Calculated properties

At the RPBE//rev-vdW-DF2 level, the reaction Rh(acac)(cod)* → Rh(cyclo[CH2CH2CHCHCH2CHCHCH])(acac)* + H* on Rh(111) precovered with 10.2 H per nm² (1.57 nm² cell, acac: acetylacetonate, cod: 1,5-cyclooctadiene) (remark: any barrier to entering the layer is left out) shows a saddle-point energy with respect to the gaseous reactant of 2.15 eV. At the HSE06 on r2SCAN geometries level, a Zn atom (bonded to 4 O; to 5 O without the defect; 2.94 Å from the defect) at interstitial H (charge -1; as H on metal; nearest metals Ga at 1.6 Å, Ga at 2.1 Å, Zn at 2.9 Å, Ga at 3.2 Å and Ga at 3.2 Å) in a-In–Ga–Zn–O with cation ratio In:Ga:Zn = 2:1:2 (remark: such values missed their lab check; a learned potential made the glass; usually not the lowest form at this charge) shows a ⁶⁷Zn quadrupolar coupling constant C_Q of 14.3 MHz.